According to r2SCAN, an O atom (bonded to 1 In, 2 Ga and 1 Zn; 3.12 Å from the defect) at an O vacancy holding one H (charge -1; as H on metal; the missing O was bonded to 1 In, 1 Ga and 1 Zn; nearest metals Zn at 1.5 Å, Ga at 2.0 Å, In at 2.8 Å, In at 3.2 Å and Ga at 3.3 Å) in a-InGaZnO4 obtained at a quenching rate of 270 K ps⁻¹ (remark: not checked against measurements; a learned potential made the glass; it may ionize in a larger cell; metals trap two of the electrons, and in HSE06 such forms are almost never as stable as charge +1; without the cell's charged background, about 0.2 eV higher per unit of positive charge; with the core hole its sign may differ) has an initial-state contribution to the O 1s binding energy shift from the average over O atoms in the defect-free film of 0.47 eV and an initial-state chemical shift of the O 1s XPS binding energy from the same atom's defect-free value of 0.09 eV.